DFT results

At the HSE06 hybrid DFT level, ordered Mg₀.₂Hg₀.₈Te (space group #119) shows a theoretical least direct gap of 0.44 eV, a theoretical band gap with spin-orbit coupling of 0.15 eV, a density of 6.95 g/cm³ and an energy above competing phases of 5 meV/atom.
According to r2SCAN+U, Cu₃MgV₄O₁₄ (space group #1) has a shear modulus of 31 GPa and a Young's modulus of 82 GPa.